Computed values

Compound, Symmetry, Functional, Remark, Enthalpy of formation [eV per atom]
monoclinic calcium nickel germanide Ca2NiGe2, "C2/m, monoclinic", BEEF-vdW, doubtful: it includes the strain energy of another functional's geometry, -0.57
monoclinic intermetallic Hf2WCr2Mo, "C2/m, monoclinic", PBEsol, doubtful: it includes the strain energy of another functional's geometry, -0.11
Ir5CuAl4, P4/mmm, MACE-MPA-0 (machine-learned potential), -, -0.74
tetragonal Cd5SeTe4, "I-4, tetragonal", PBEsol+D3, -, -0.31
SrCu, Pm-3m, PBEsol+D3(BJ), -, 0.12
BaSrPt2Ge6, Amm2, HSE06, -, -0.68
trigonal Al3Ga3N4As2, "P3m1, trigonal", HSE06, doubtful: it includes the strain energy of another functional's geometry, -0.55
trigonal Ga4Au4Se7Te, "P3m1, trigonal", LDA, doubtful: it includes the strain energy of another functional's geometry, 0.05
tetragonal potassium thallium tantalum selenide KTl2TaSe4, "I-42m, tetragonal", rVV10, doubtful: it includes the strain energy of another functional's geometry, -0.75
orthorhombic B4P3As, "Amm2, orthorhombic", r²SCAN, -, -0.38
PdFe2B, Cmcm, GAM, -, -0.11
tetragonal aluminum tantalum carbide Al4TaC5, "I4/m, tetragonal", PET-OMat-S (machine-learned potential), -, 0.23
Ca4Ir4Si3Ge, R3, HSE06, -, -0.71
rhombohedral calcium lead bromide CaPb2Br6, "R-3m, rhombohedral", rVV10, -, -1.56
tetragonal magnesium cadmium zinc telluride MgCd2ZnTe4, "P-42m, tetragonal", PBEsol, -, -0.48
trigonal zirconium titanium tin sulfide Zr2TiSnS8, "P-3m1, trigonal", PET-OMat-S (machine-learned potential), doubtful: it includes the strain energy of another functional's geometry, -1.17
monoclinic KP3O8, "C2/m, monoclinic", TPSS, -, -2.09
orthorhombic intermetallic ZrTaAu8, "Cmmm, orthorhombic", SCAN, doubtful: it includes the strain energy of another functional's geometry, -0.23
monoclinic bismuth tantalum selenide BiTaSe4, "C2/m, monoclinic", rev-vdW-DF2, -, -0.50
trigonal ZrHf4S9Te, "P3m1, trigonal", optB88-vdW, doubtful: it includes the strain energy of another functional's geometry, -1.74
triclinic titanium silver bromide TiAgBr6, "P-1, triclinic", SCAN, doubtful: it includes the strain energy of another functional's geometry, -1.01
cubic intermetallic TiRuRhTl, "F-43m, cubic", LDA, -, -0.27
cubic intermetallic Ru3Ga, "Fm-3m, cubic", PET-OMat-S (machine-learned potential), -, 0.14
orthorhombic intermetallic WRu, "Imma, orthorhombic", BEEF-vdW, doubtful: it includes the strain energy of another functional's geometry, 0.23
orthorhombic indium aluminum telluride InAlTe2, "Pnma, orthorhombic", PBEsol, -, -0.27
cubic intermetallic WCo4Cu, "F-43m, cubic", SevenNet-l3i5 (machine-learned potential), -, 0.02
orthorhombic vanadium nickel silicide VNi2Si3, "Fmmm, orthorhombic", PBEsol, -, -0.35
rhombohedral barium titanium phosphide BaTiP2, "R-3m, rhombohedral", HSE06, doubtful: it includes the strain energy of another functional's geometry, -1.06
monoclinic Zn2Si2As3Sb, "C2, monoclinic", WC, doubtful: it includes the strain energy of another functional's geometry, -0.10
monoclinic gallium antimonate, "P2/c, monoclinic", WC, doubtful: it includes the strain energy of another functional's geometry, -1.65
Fe2Ga, P-3m1, PET-OMat-S (machine-learned potential), -, -0.11
monoclinic tungsten aluminum sulfide WAlS4, "C2/m, monoclinic", PBEsol, -, -0.71